Q: What does HSE06 hybrid DFT give for K4O12SrU3 (100) (Im-3m, cubic) (outermost layer K4O2, subsurface O, from the bulk band edges)?
A: The electron affinity is 1.1 eV.

Task: estimate the r2SCAN+rVV10 with HSE06 band edges result for a selenium vacancy defect (VSe) in Ag2CdSe2SiTe2 (C2, monoclinic).
Answer: zero phonon line (hole capture at charge -1) 1.09 eV, relaxation energy (hole capture at charge -1) 0.22 eV, mean phonon energy (hole capture at charge -1) 17 meV, classical barrier to nonradiative capture (hole capture at charge -1) 0.89 eV, emission peak if radiative (hole capture at charge -1) 0.88 eV and emission width at 300 K (hole capture at charge -1) 0.25 eV

Q: What does r2SCAN+rVV10 with HSE06 band edges give for a selenium self-interstitial (Se_{i}) in ordered Mg0.75Hg0.25Se (Pmn2_1, orthorhombic) (remark: further charges may be stable)?
A: The emission width at 300 K (electron capture at charge +2) is 0.62 eV.

Task: estimate the r2SCAN meta-GGA result for the (111) surface of La3In5 (Cmcm) (ending in In over In and La).
Answer: tensile surface stress averaged over directions 0.5 N/m

Q: What does r2SCAN+rVV10 give for ordered SnTe0.75Se0.25 (110) (Cmmm, orthorhombic) (outermost layer half a plane of Sn, subsurface TeSe)?
A: The work function is 4.0 eV.

Task: estimate the r2SCAN with HSE06 band edges result for a sulfur atom occupying an oxygen lattice site (SO) in ordered Hf0.5Zr0.5O2 (P2_1, monoclinic) (2a position with (x, y, z) = (0.43, 0.14, 0.37)) (remark: further charges may be stable).
Answer: emission width at 300 K (electron capture at charge +2) 0.95 eV

Q: What does HSE06 hybrid DFT give for a vanadium-on-hafnium antisite defect in cubic hafnium pyrovanadate (Pa-3, cubic) (remark: further charges may be stable)?
A: The transition level above valence band (+1/0) is 1.87 eV, the transition level below conduction band (+1/0) is 2.28 eV, the transition level above valence band (0/-1) is 2.76 eV and the transition level below conduction band (0/-1) is 1.38 eV.

Task: estimate the HSE06 hybrid DFT result for the (0001) surface plane of mikasaite (ferric sulfate) (outermost layer Fe, subsurface 3 O, from the bulk band edges).
Answer: ionization energy 9.2 eV

Q: What does r2SCAN with HSE06 band edges give for a copper self-interstitial (Cu_{i}) in CaCuSb (P6_3/mmc, hexagonal) (in the growth regime where the defect forms most readily)?
A: The formation energy with Fermi level in mid gap is 1.60 eV.

Task: estimate the r2SCAN+rVV10 result for the (010) surface of SrTeO3·H2O (P21/c) (ending in O over Te, from the bulk band edges).
Answer: electron affinity 2.4 eV

Task: estimate the HSE06 hybrid DFT result for the indium-nitrogen pair (InSn–NO) in α-tin monoxide (P4/nmm, tetragonal) (remark: shallow levels aren't counted).
Answer: highest stable charge 0 e and lowest stable charge -2 e

Q: What does r2SCAN meta-GGA give for Al7Au3Nd (0001) (R-3c, rhombohedral) (outermost layer Au3Al, subsurface 3 Al)?
A: The work function is 4.6 eV.